Computed values

rev-vdW-DF2 gives the reaction Ru(cymene)(tmm)* → Ru(cymene)* + tmm* on Ru(0001) precovered with 5.0 O per nm² (1.59 nm² cell, cymene: p-cymene, tmm: trimethylenemethane) (remark: this method missed its lab check on clean surfaces' barriers; the path may rise further; only an estimate, as no saddle converged) an activation energy (Ea) relative to the adsorbed reactant state of 1.32 eV.

RPBE//rev-vdW-DF2 gives the surface reaction HCOOH(ads) → CHOH(ads) + O(ads) on Cp-covered Ir(111) (1.9 Cp nm⁻²) (cell cross-section 1.61 nm^2) (remark: the layer has a lower arrangement that the search missed; the reactant is unbound in this method, so this means little) an activation energy (Ea) relative to the adsorbed reactant state of 0.99 eV.

RPBE//rev-vdW-DF2 predicts that the reaction Al(hfac)(CH3)* → Al(CH3)* + hfac* on Rh(100) (hfac: hexafluoroacetylacetonate) has an activation energy (Ea) relative to the adsorbed reactant state of 0.95 eV.

rev-vdW-DF2 predicts that the reaction SiH4* → SiH3* + H* on Mo(321) precovered with 1.8 acac per nm² (1.67 nm² cell, acac: acetylacetonate) (remark: this method missed its lab check on clean surfaces' barriers; an adsorbed state may be short-lived; it may split as it lands; the layer has a lower arrangement that the search missed) has an activation energy (Ea) relative to the adsorbed reactant state of 0.05 eV.